DFT results

According to r²SCAN, ScTiSi2 [Amm2] has an average Bader volume of Sc of 10.8 Å3, an average Bader volume of Ti of 11.8 Å3 and an average Bader volume of Si of 21.4 Å3.

At the r²SCAN+U level, monoclinic Na$_{2}$CoGa$_{2}$O$_{6}$ [C2/m] shows an energy above hull (E$_{hull}$) of 31 meV atom⁻¹ and a ρ of 4.76 g cm⁻³.

At the r²SCAN level, Mn2GaAl [Pmmm] shows a C$_{44}$ of 103 GPa, a C$_{55}$ of 71.3 GPa and a C$_{66}$ of 105 GPa.

According to r²SCAN+rVV10, monoclinic C$_{9}$H$_{8}$MgN$_{2}$O$_{6}$ [Cc] has a splitting of the top two valence bands of 0.09 eV.